## trigonal MnCo2Fe3 (space group P-3m1, trigonal)
MEAM (force field) results
G_H: 73.32 GPa
Hill-averaged Young's modulus: 195.4 GPa
highest phonon frequency at q = 0 for the cell used in the calculation: 292.1 cm^-1
ΔH_mix relative to CoFe (Pm-3m) and MnFe (Pm-3m): -23.02 meV/atom
Hill-averaged Poisson ratio: 0.332
polycrystalline longitudinal sound velocity: 6.025 km s⁻¹

## Fe4Pt5 (space group I4/mmm)
MACE-MPA-0 (machine-learned potential) results
G_H: 89.02 GPa
Hill-averaged Young's modulus: 233.8 GPa
elastic stiffness constant C11: 334.1 GPa
elastic stiffness constant C12: 117.9 GPa
elastic stiffness constant C13: 171.6 GPa
elastic stiffness constant C33: 286.7 GPa

## triclinic Ba3SrSb4H4 (space group P1, triclinic)
PET-OMat-S (machine-learned potential) results
G_H: 14.09 GPa
Hill-averaged Young's modulus: 36.09 GPa
highest phonon frequency at q = 0 for the cell used in the calculation: 3776 cm^-1
Hill-averaged Poisson ratio: 0.281
polycrystalline longitudinal sound velocity: 3.103 km s⁻¹
shear sound speed (polycrystalline): 1.714 km s⁻¹

## monoclinic AgCuNiSn (space group P2_1/m, monoclinic)
MACE-MPA-0 (machine-learned potential) results
G_H: 26.90 GPa
Hill-averaged Young's modulus: 74.05 GPa
Hill-averaged Poisson ratio: 0.377
polycrystalline longitudinal sound velocity: 3.814 km s⁻¹
shear sound speed (polycrystalline): 1.697 km s⁻¹
θ_D from the mean sound velocity: 228.6 K

## rhombohedral Li2MgCoF6 (space group R3, rhombohedral)
MACE-MPA-0 (machine-learned potential) results
G_H: 37.99 GPa
Hill-averaged Young's modulus: 95.25 GPa
elastic stiffness constant C11: 117.4 GPa
elastic stiffness constant C12: 38.77 GPa
elastic stiffness constant C13: 39.03 GPa
elastic stiffness constant C33: 111.8 GPa

## monoclinic Y3Sc2InN6 (space group C2/m, monoclinic)
PET-OMat-S (machine-learned potential) results
G_H: 108.0 GPa
Hill-averaged Young's modulus: 266.1 GPa
Hill-averaged Poisson ratio: 0.232
polycrystalline longitudinal sound velocity: 7.359 km s⁻¹
shear sound speed (polycrystalline): 4.349 km s⁻¹
θ_D from the mean sound velocity: 603.1 K

## Ga5AlP5Sb (space group Pmm2)
GFN1-xTB (tight binding) results
G_H: 31.06 GPa
Hill-averaged Young's modulus: 80.96 GPa
Hill-averaged Poisson ratio: 0.303
empirical Vickers hardness estimate: 4.690 GPa

## cubic InP (space group F-43m, cubic)
DFT-PBEsol results
G_H: 31.99 GPa
Hill-averaged Young's modulus: 82.64 GPa
elastic stiffness constant C11: 93.25 GPa
elastic stiffness constant C12: 52.50 GPa
elastic stiffness constant C44: 43.30 GPa
Hill-averaged Poisson ratio: 0.292
expt.: shear modulus = 33 GPa, Young's modulus = 89 GPa, C11 = 102.2 GPa (zinc blende, 300 K), C12 = 57.6 GPa (single crystal, 298 K), C44 = 46 GPa (single crystal, 298 K), Poisson's ratio = 0.36

## orthorhombic TaV3Pt12 (space group Fmm2, orthorhombic)
PET-OMAD-S (machine-learned potential) results
G_H: 98.44 GPa
Hill-averaged Young's modulus: 263.0 GPa
highest phonon frequency at q = 0 for the cell used in the calculation: 251.2 cm^-1
ΔH_mix relative to VPt3 (Pmmn) and TaPt3 (Pmmn): 4.404 meV/atom
Hill-averaged Poisson ratio: 0.336
polycrystalline longitudinal sound velocity: 4.581 km s⁻¹

## monoclinic Sr4Ca2SnGeTe8 (space group C2/m, monoclinic)
PET-OMat-S (machine-learned potential) results
G_H: 21.91 GPa
Hill-averaged Young's modulus: 54.48 GPa
highest phonon frequency at q = 0 for the cell used in the calculation: 175.6 cm^-1
ΔH_mix relative to Sr2CaSnTe4 (P2/m) and Sr2CaGeTe4 (P2/m): 1.496 meV/atom
Hill-averaged Poisson ratio: 0.243
polycrystalline longitudinal sound velocity: 3.634 km s⁻¹

## Cs2MoOBr5 (space group I4mm)
PET-OMat-S+D3(BJ) (machine-learned potential) results
G_H: 5.46 GPa
Hill-averaged Young's modulus: 13.93 GPa
elastic stiffness constant C11: 18.09 GPa
elastic stiffness constant C12: 4.44 GPa
elastic stiffness constant C13: 7.91 GPa
elastic stiffness constant C33: 16.15 GPa

## orthorhombic PtAg3HgCu3 (space group Pmmm, orthorhombic)
SevenNet-0 (machine-learned potential) results
G_H: 24.87 GPa
Hill-averaged Young's modulus: 69.43 GPa
highest phonon frequency at q = 0 for the cell used in the calculation: 173.3 cm^-1
Hill-averaged Poisson ratio: 0.396
polycrystalline longitudinal sound velocity: 3.499 km s⁻¹
shear sound speed (polycrystalline): 1.453 km s⁻¹

## orthorhombic TeSO4 (space group Ima2, orthorhombic)
MACE-MPA-0 (machine-learned potential) results
G_H: 17.75 GPa
Hill-averaged Young's modulus: 45.28 GPa
highest phonon frequency at q = 0 for the cell used in the calculation: 878.8 cm^-1
Hill-averaged Poisson ratio: 0.275
polycrystalline longitudinal sound velocity: 3.845 km s⁻¹
shear sound speed (polycrystalline): 2.141 km s⁻¹

## HgZn3Te4 (space group Pmm2)
PET-OMat-S (machine-learned potential) results
G_H: 18.93 GPa
Hill-averaged Young's modulus: 49.08 GPa
Hill-averaged Poisson ratio: 0.296
polycrystalline longitudinal sound velocity: 3.293 km s⁻¹
shear sound speed (polycrystalline): 1.772 km s⁻¹
θ_D from the mean sound velocity: 187.0 K

## triclinic Cu3AgSi2Se6 (space group P1, triclinic)
PET-OMat-S (machine-learned potential) results
G_H: 22.03 GPa
Hill-averaged Young's modulus: 58.85 GPa
highest phonon frequency at q = 0 for the cell used in the calculation: 415.8 cm^-1
ΔH_mix relative to Cu2SiSe3 (Cm) and Ag2SiSe3 (Cm): 7.948 meV/atom
Hill-averaged Poisson ratio: 0.336
polycrystalline longitudinal sound velocity: 4.163 km s⁻¹

## tetragonal Mg2AgGaS4 (space group I-42m, tetragonal)
DFT-PBEsol results
G_H: 19.54 GPa
Hill-averaged Young's modulus: 53.21 GPa
elastic stiffness constant C11: 81.46 GPa
elastic stiffness constant C12: 58.55 GPa
elastic stiffness constant C13: 55.87 GPa